Calculated properties

DFT (PBEsol) gives a slab cut parallel to the (110) plane of HfZrZn (about 9 Å thick, with Ag for the outermost Zn) an E<sub>vac</sub> − E<sub>F</sub> of 4.13 eV.

DFT (r2SCAN) gives a (11-20) slab of Ba<sub>2</sub>PCl in R-3m (4.6 Å film) an average nearest-neighbour interatomic distance of 2.982 Å, a slab thickness between the outermost nuclei of 1.992 Å and a minimum interatomic distance of 2.957 Å.

DFT (LDA) predicts that a (110) slab of AlFe<sub>2</sub>Si in Fm-3m (3.9 Å film) (remark: doubtful) has a density of states N(E) averaged over approximately E<sub>F</sub> ± 0.2 eV of 2.181 states/eV per atom.

DFT (PBE) gives a (100) slab of sodium tellurite in Pma2 (15.9 Å film) a surface formation energy of 0.33 J/m2.

DFT (PBE) predicts that CuAgI2 in P-4m2 has a highest Gamma-point phonon wavenumber of the calculated cell of 122.3 cm^-1.

PBE+D3(BJ) gives a two-dimensional structure of InNbP<sub>2</sub>Br<sub>2</sub> in Pm (2 layers) (remark: doubtful) an electron affinity of 5.50 eV.

hybrid DFT (HSE06) gives the (11-20) surface of Al5PAs3Sb in R3m (6.1 Å film) a computed energy gap of 0.77 eV.

DFT (PBEsol) gives TiGaO<sub>3</sub> in R3c a density of states N(E) averaged over approximately E<sub>F</sub> ± 0.4 eV of 0.518 states/eV per atom, a spin polarization around the Fermi energy of 92.33 % and a largest single-site spin moment (m<sub>max</sub>) of 0.658 μB.

DFT (LDA) gives a (010) slab of GeSiO<sub>4</sub> in Cmmm (12.4 Å film) an ionization potential of 8.13 eV.

MACE-MPA-0 (machine-learned potential) predicts that a (100) slab of Li<sub>2</sub>MgZrO<sub>4</sub> in I-4m2 (6.3 Å film) has a surface formation energy of 0.81 J/m2.

DFT (PBEsol) predicts that Li<sub>4</sub>Cl<sub>3</sub>Br in C2/m (under +3% of biaxial strain in the (001) plane ({311} on the underlying cubic axes)) has a lattice constant a of 12.44 Å, a b lattice parameter of 3.753 Å and a lattice parameter c of 6.249 Å.

rVV10 gives Ge4SSe3 in Pm a formation energy of -0.30 eV/atom.

DFT (PBE) gives MgZnSe<sub>2</sub> in R3m (remark: without LO-TO splitting) a top zone-centre optical mode of 283 cm^-1.

PBE+D3(BJ) gives a (010) slab of Sb<sub>4</sub>SeTe<sub>5</sub> in Cm (6.3 Å film) an E<sub>vac</sub> − E<sub>F</sub> of 4.15 eV.

revPBE+D3(BJ) predicts that a (110) slab of Sn<sub>2</sub>S<sub>3</sub>Te in Imm2 (10.9 Å film) (remark: doubtful: it includes the strain energy of another functional's geometry) has a surface formation energy of 0.50 J/m2.

RPBE gives an antimony substitutional on cadmium (Sb<sub>Cd</sub>) in Pb<sub>3</sub>CdTe<sub>4</sub> in R-3m (1 in 4) (remark: doubtful: it includes the strain energy of another functional's geometry) a substitution energy E<sub>sub</sub> of 0.90 eV.

DFT (r2SCAN) predicts that a two-dimensional structure of HfSeTe in P-3m1 (4 layers) has a computed energy gap of 0.00 eV.

DFT (r2SCAN) predicts that a (010) slab of Mg<sub>2</sub>Bi in Amm2 (7.1 Å film) has an E<sub>vac</sub> − E<sub>F</sub> of 3.89 eV.

DFT (LDA) gives a (101) slab of ε-titanium hydride in I4/mmm (7.6 Å film) (remark: doubtful: it includes the strain energy of another functional's geometry) a surface formation energy of 1.73 J/m2.

DFT (PBEsol) predicts that NaLiNb<sub>2</sub>O<sub>6</sub> in R3 has a lattice constant a of 5.274 Å and a lattice parameter c of 14.83 Å.

SCAN predicts that a neutral tin vacancy (V<sub>Sn</sub>) in SnSi<sub>2</sub>O<sub>6</sub> in C2 (36-atom cell, from the pure elements) (remark: doubtful: it includes the strain energy of another functional's geometry) has a formation energy of 11.41 eV.

DFT (LDA) predicts that CuAu-ordered GaAlAs2 in P-4m2 has a VRH shear modulus G of 42.61 GPa, a VRH-averaged elastic modulus E of 107.7 GPa, a Poisson's ratio (Voigt–Reuss–Hill average) of 0.264, an isotropic aggregate V<sub>P</sub> of 5.388 km s⁻¹, a polycrystalline shear wave velocity of 3.051 km s⁻¹ and a Debye temperature derived from elastic moduli of 358.5 K.

DFT (PBE) gives a boron substitutional on carbon (B<sub>C</sub>) (site 5 of 5) in SnSi<sub>4</sub>C<sub>5</sub> in R3m (1 in 15) a substitution energy E<sub>sub</sub> of 1.64 eV.

DFT (LDA) predicts that HfTi<sub>2</sub>VO<sub>8</sub> in Cm (remark: doubtful: it includes the strain energy of another functional's geometry) has an energy relative to the composition-weighted average of Ti<sub>3</sub>VO<sub>8</sub> and Hf<sub>3</sub>VO<sub>8</sub> in their Cm forms of 10.18 meV atom⁻¹.